gaseous GaMe2I⁺ (doublet, cation of: iododimethylgallium) was studied in ωB97X-D3(BJ), where its r(Ga-C) (center to ligand) equals 1.927 Å, its R_Ga–I equals 2.746 Å, its bond angle ∠(C–Ga–C) equals 155 degrees, its narrowest C–Ga–I angle equals 102 degrees and its maximum C–Ga–I valence angle equals 103 degrees.
Within PBE0-D3(BJ), gaseous [Ga(vinyl)Cl2]2 is found to have a R(Ga-C), central atom-ligand of 1.919 Å, a shortest Ga-Cl bond length (center to ligand) of 2.134 Å, a d_max(Ga-Cl), center to ligand of 2.340 Å, an intrinsic atomic orbital charge on the central Ga of 0.76 e, a q_Bader(Ga), central atom of 1.53 e and a spacing between the two central atoms of 3.317 Å.
Within ωB97X-D3(BJ), gaseous GaMe2(nBu) (name: butyldimethylgallium) is found to have a r(Ga-C) (center to ligand) of 1.979 Å, a smallest angle between two Ga–C bonds at the same Ga atom of 119 degrees and a largest angle subtended at Ga by two C atoms of 122 degrees.
Within PBE0-D3(BJ), gaseous Ga(nPr)3 is found to have a R(Ga-C), central atom-ligand of 1.978 Å, an intrinsic atomic orbital charge on the central Ga of 0.84 e and a q_Bader(Ga), central atom of 1.28 e.
gaseous Ga(CF3)⁺ (doublet, cation of: (trifluoromethyl)gallium) was studied in ωB97X-D3(BJ), where its R_Ga–C equals 2.569 Å.
Within ωB97X-D3(BJ), the gas-phase ligand-exchange reaction Ga(CH3)3 + TiCl4 → Ga(CH3)2Cl + Ti(CH3)Cl3 is found to have a R_Ga–C (reacting bond in reactant 1) of 1.97 Å, a Mayer bond order of the reacting Ga-C bond in the first reactant of 1.03, a q(Ga) (Hirshfeld, reactant 1) of 0.52 e, a r(Ti-Cl) for the reacting bond of reactant 2 of 2.16 Å, a Mayer bond index for the Ti-Cl bond that reacts in the second reactant of 1.20 and a titanium partial charge in reactant 2 (Hirshfeld scheme) of 0.42 e.
Within ωB97X-D3(BJ), the product complex for the gas-phase ligand-exchange reaction Ga(CH3)3 + SiH2I2 → Ga(CH3)2I + SiH2ICH3 (calculated as a singlet) is found to have a gallium–carbon distance for the bond that the reaction cleaves of 4.20 Å, a Ga-C Mayer bond order (bond broken by the reaction) of 0.00, a silicon–iodine distance for the bond that the reaction cleaves of 3.92 Å, a Si-I Mayer bond order (bond broken by the reaction) of 0.03, a distance between the Ga and I atoms that become bonded in the reaction of 2.53 Å and a bond order (Mayer) of the Ga–I bond formed on going from reactants to products of 0.91.
Within ωB97X-D3(BJ), gaseous Ga(CH2tBu)Cl2⁻ (doublet, anion of: dichloro(neopentyl)gallium) is found to have a r(Ga-C) (center to ligand) of 2.026 Å, a r(Ga-Cl) (center to ligand) of 2.290 Å, a narrowest C–Ga–Cl angle of 105 degrees, a maximum C–Ga–Cl valence angle of 107 degrees and a bond angle ∠(Cl–Ga–Cl) of 105 degrees.
gaseous GaEtCl2 (name: dichloro(ethyl)gallium) was studied in ωB97X-D3(BJ), where its r(Ga-C) (center to ligand) equals 1.949 Å, its r(Ga-Cl) (center to ligand) equals 2.136 Å, its narrowest C–Ga–Cl angle equals 122 degrees, its maximum C–Ga–Cl valence angle equals 124 degrees and its bond angle ∠(Cl–Ga–Cl) equals 114 degrees.
Within ωB97X-D3(BJ), gaseous GaMe(OEt) (name: ethoxo(methyl)gallium) is found to have a r(Ga-C) (center to ligand) of 1.992 Å, a R_Ga–O of 1.801 Å and an angle subtended at Ga by C and O of 113 degrees.
gaseous GaMe(OH2) (name: aqua(methyl)gallium) was studied in ωB97X-D3(BJ), where its R_Ga–C equals 2.049 Å, its R_Ga–O equals 2.492 Å and its angle subtended at Ga by C and O equals 82 degrees.
Within ωB97X-D3(BJ), the product complex for the gas-phase ligand-exchange reaction Ga(C2H5)3 + AlH3 → GaH(C2H5)2 + AlH2(C2H5) (calculated as a singlet) is found to have a gallium–carbon distance for the bond that the reaction cleaves of 3.80 Å, a Ga-C Mayer bond order (bond broken by the reaction) of 0.00, an aluminum–hydrogen distance for the bond that the reaction cleaves of 1.74 Å, an Al-H Mayer bond order (bond broken by the reaction) of 0.51, a distance between the Ga and H atoms that become bonded in the reaction of 1.77 Å and a bond order (Mayer) of the Ga–H bond formed on going from reactants to products of 0.44.